Computed values

Q: What does HSE give for U2CrK2Se6 [C2/m]?
A: The computed direct gap E_g^dir is 0.56 eV.

Q: What does HSE give for BaSrSn [F-43m]?
A: The computed direct gap E_g^dir is 0.71 eV, the computed band gap with SOC is 0.66 eV and the computed SOC-corrected minimum direct gap is 0.66 eV.

Task: estimate the HSE result for Hf2ZrNi4Bi4 [I-42m].
Answer: computed direct gap E_g^dir 1.17 eV, computed band gap with SOC 0.62 eV and computed SOC-corrected minimum direct gap 1.08 eV

Task: estimate the HSE result for VCuAgO4 [Pnma].
Answer: computed direct gap E_g^dir 3.01 eV